First-principles data

cubic Li₃Mn₄CoNi₄Si₄ [P-43m] | PBEsol | electron-phonon resistivity at 300 K along the direction of highest conductivity: 20.61 uOhm cm | average phonon-limited current spin polarization: 93 % | magnitude of the mean phonon-limited current spin polarization: 93 % | maximum spin polarization of the phonon-limited current over all directions: 93 %